## p-chloranil (C6Cl4O2), external pressure of 4.5 GPa
r²SCAN+rVV10 results
remark: doubtful
m_e*: 2.19 mₑ

## Rb3TaSeTe3 (Cm), Cm order with 47% unlike pairs
GGA-PBEsol results
m_e*: 0.97 mₑ

## Cu2SiSe3 (Cmc21)
MVS results
m_e*: 0.51 mₑ

## BaBr4H2Sr (P1, triclinic), 67% unlike-species pairs, P1 ordering
LDA results
remark: doubtful
m_e*: 0.78 mₑ